First-principles data

DFT-PBEsol predicts that random substitution of tantalum by molybdenum in tantalum carbide (No. 225) (2.9 per 100 lattice sites, or 6% of the Ta sites) has a d_min(Mo–Mo) of 2.92 angstrom, a minimum Mo–Ta nearest-neighbor distance of 3.01 angstrom, a minimum Mo–C nearest-neighbor distance of 2.14 angstrom, a d_min(Ta–Ta) of 3.07 angstrom, a minimum Ta–C nearest-neighbor distance of 2.16 angstrom and a d_min(C–C) of 3.09 angstrom.